| Formula | Space group | System | Functional | Workfunction [eV] |
|---|---|---|---|---|
| Ti2Rh(001) | Cmcm, no. 63 | 6.5 Å film | r2SCAN+D3(BJ)-ATM | 4.37 |